RbNaS in P63/mmc was studied in r2SCAN+rVV10, where its energy of formation equals -1.23 eV per atom.